Simulation summary

Within G0W0@HSE06, LiFe3O4 (P-1, No. 2) (start: HSE06) is found to have an Eg (G0W0/HSE06) of 1.03 eV, a minimum spin-conserving direct band gap (HSE06+G0W0) of 1.03 eV, a spin splitting of the conduction band edge (HSE06+G0W0) of 1.71 eV and a valence band edge spin splitting (HSE06+G0W0) of 0.20 eV.
Within G0W0@HSE06, zinc-blende CoO (F-43m) (start: HSE06) is found to have an Eg (G0W0/HSE06) of 2.63 eV, a minimum spin-conserving direct band gap (HSE06+G0W0) of 2.73 eV, a spin splitting of the conduction band edge (HSE06+G0W0) of 0.00 eV and a valence band edge spin splitting (HSE06+G0W0) of 0.00 eV.
Within G0W0@HSE06, CoCrF6 (P-1, No. 2) (start: HSE06) is found to have an Eg (G0W0/HSE06) of 3.89 eV, a minimum spin-conserving direct band gap (HSE06+G0W0) of 3.92 eV, a spin splitting of the conduction band edge (HSE06+G0W0) of 3.98 eV and a valence band edge spin splitting (HSE06+G0W0) of 2.03 eV.
Within G0W0@HSE06, CrSnF4 (I4/mcm, No. 140) (start: HSE06) is found to have an Eg (G0W0/HSE06) of 4.49 eV, a minimum spin-conserving direct band gap (HSE06+G0W0) of 4.79 eV, a spin splitting of the conduction band edge (HSE06+G0W0) of 0.31 eV and a valence band edge spin splitting (HSE06+G0W0) of 0.97 eV.